Computed values

SevenNet-l3i5 (machine-learned potential) gives orthorhombic TaNbMo2Co10Al2 (Imm2) a heat of formation of -0.22 eV/atom.
OFR2 predicts that tetragonal MgScTi4Co6 (I4/mmm) (remark: doubtful: it includes the strain energy of another functional's geometry) has a heat of formation of -0.39 eV/atom.
MS-PBEl gives orthorhombic ordered Mg0.5Cd0.5S (Pna2_1) (remark: doubtful: it includes the strain energy of another functional's geometry) a heat of formation of -1.04 eV/atom.
r²SCAN+rVV10 gives tetragonal Co4AgAl5 (P4/mmm) a heat of formation of -0.43 eV/atom.